DFT (r2SCAN) predicts that interstitial oxygen close to the interface of m-HfO2(001) with amorphous SiO2 (2.1 Å into the monoclinic HfO2 from interface 1, bonded to 1 O at charge +2, bonded to 1 Hf + 2 Si at charge -2) (remark: one site in one model; a metastable level in HSE06; includes a wider rearrangement of the stack; the defect moves or rebonds away from this site; its depth differs with its charge; the same calculation in HSE06 missed its lab check) has a height of the +2/+1 charge-state transition level above the valence band maximum of monoclinic HfO2 of 1.51 eV.

r²SCAN+rVV10 on rescaled r²SCAN geometries predicts that an interstitial Br atom in TiSi2 in Cmcm (Br on the Si site with the host atom pushed off it, p(Br2) = 1 bar, assuming no compound formation) (remark: not checked against measurements; the lowest interstitial has a host atom off its site, which may take a high barrier to reach) has a log10 of the equilibrium concentration of dissolved Br in atoms per host atom at 100 °C of -102.8, a log10 of the equilibrium concentration of dissolved Br in atoms per host atom at 400 °C of -59.1 and a log10 of the equilibrium concentration of dissolved Br in atoms per host atom at 800 °C of -38.7.

DFT (r2SCAN) gives an O atom (bonded to 2 In and 1 Zn; 2.98 Å from the defect) at interstitial H (charge +1; as a hydroxyl; nearest metals In at 2.5 Å, In at 2.6 Å, In at 2.7 Å, In at 2.8 Å and In at 3.2 Å) in amorphous indium-zinc oxide (5:1 In:Zn) (remark: not checked against measurements; a learned potential made the glass; without the cell's charged background, about 0.2 eV higher per unit of positive charge; with the core hole its sign may differ) an initial-state oxygen 1s core-electron binding energy minus its mean value in the film without defects of -0.13 eV and an initial-state oxygen 1s core-electron binding energy minus that of the same atom without the defect of -0.13 eV.

r²SCAN molecular dynamics gives one impact of a neutral 25 eV Ar atom on initially bare monoclinic HfO2(-111), after adding 10.7 HF per nm² (at normal incidence, lateral offsets 1.26 Å from H (0.3 Å down from the top) and 1.79 Å from F (0.2 Å down from the top), surface at 0 K) (remark: the total energy wasn't well conserved; one trajectory, not a mean) a total kinetic energy of the atoms remaining at the end of the 327 fs trajectory of 5.82 eV, a ΔPE at the last time step (327 fs) of 10.83 eV and an energy lost to the surrounding solid (modeled as damping) by the end of the simulation at 327 fs of 5.34 eV.

TASK predicts that an O vacancy near the interface of HfO2/SiO2 on Si(001) (model 2) (amorphous SiO2 at its second interface with HfO2 (interface 3), 1.0 Å into the SiO2, Si coordination 2) (remark: one site in one model; one charge is only metastable; not converged with the cell's size; the same calculation in HSE06 missed its lab check) has a thermodynamic transition level ε(+2/+1) relative to the Si valence band maximum of -0.06 eV and a thermodynamic transition level ε(+2/0) relative to the Si valence band maximum of -0.60 eV.

PBEsol on HSE06 geometries gives the complex formed by a C-on-O substitution and a Ti-on-Zr substitution in monoclinic ZrO2 in P21/c (charge +1, spin 1/2, on the O site with 3 Zr at a mean 2.09 Å, about C1 symmetry, nucleus: Zr with 7 O at 2.03 to 2.38 Å, 3.16 Å from the atom with the most spin) (remark: this charge is never the stable one) a net unpaired spin inside the atomic Voronoi polyhedron of 0.023 electrons.

PBE0-D3(BJ)//ωB97X-D3(BJ) gives the gas-phase dissociative electron attachment e⁻ + Zr(OMe)4(SMe2) → Zr(OMe)3(SMe2) + OCH3⁻ (remark: not checked against measurements) a thermochemical onset at 0 K of 3.23 eV.

HSE06 on r²SCAN geometries gives an O atom (bonded to 4 Zn; 3.51 Å from the defect) at an O vacancy holding two H (charge +2; as one H on metal and a hydroxyl; the missing O was bonded to 2 Ga and 1 Zn; nearest metals Ga at 1.9 Å, Ga at 1.9 Å, Ga at 2.9 Å, Zn at 3.0 Å and Zn at 3.3 Å) in amorphous Ga-Zn oxide (Ga:Zn = 1:2) (remark: such values missed their lab check; a learned potential made the glass) a ¹⁷O NMR quadrupolar coupling parameter C_Q of 1.92 MHz.

HSE06 on r²SCAN geometries predicts that niobium-doped α-Ga2O3 (R-3c), 3.12% Ga-site substitution, 1.3×10²¹ cm⁻³ (periodically repeated neutral dopants, lattice constants fixed at the undoped r2SCAN values, no SOC) (remark: not checked against measurements; one dopant per cell can't show mixed charge states) has a number of itinerant carriers in the host bands per dopant of 0.00.

rev-vdW-DF2 predicts that N2 adsorbed on Ir(111) precovered with 2.9 PF3 per nm² (1.03 nm² cell) (remark: this method missed its lab check on clean surfaces) has an adsorption energy (negative values indicate binding) of -0.62 eV and a change in adsorption energy relative to the clean surface (positive = weaker binding) of 0.00 eV.

vdW-DF2 predicts that CO over a complete fcc-hollow H adlayer on Co(0001) (coverage 1.19 × 10¹⁴ cm⁻², molecular state) has a shortest C_ads–Co_surf bond distance of 2.00 Å.

HSE06 on r²SCAN geometries predicts that a Ga atom (neighbours O at 1.82, 1.89 and 1.89 Å; H at 1.58 Å; nearest metal In at 2.87 Å; 1.58 Å from the defect) at an O vacancy holding one H (charge 0; as H on metal; the missing O was bonded to 1 In and 2 Ga; nearest metals Ga at 1.8 Å, Ga at 1.9 Å, In at 2.5 Å, In at 3.3 Å and Ga at 3.4 Å) in amorphous indium-gallium oxide (1:2 In:Ga) (remark: not checked against measurements; a learned potential made the glass; this method's Ga and In couplings were 30 to 70% too small in two measured radicals; the isotropic part lacks core polarization; this form is never the stable one in HSE06) has an isotropic average Tr(A)/3 of the ⁶⁹Ga hyperfine tensor of 646 MHz, a gallium-69 principal hyperfine value of least magnitude of 622 MHz, an intermediate-magnitude principal component of the gallium-69 hyperfine interaction of 623 MHz and a ⁶⁹Ga hyperfine principal value (largest in magnitude) of 691 MHz.